First-principles data

[HSE06] Mg5CoO6 in C2/m: theoretical minimum direct band gap = 4.61 eV